Calculated properties

Formula, Symmetry, Method, E_f [eV per atom]
zirconium hafnium copper nitride (ZrHf2CuN), "P4/mmm, tetragonal", r2SCAN meta-GGA, -0.76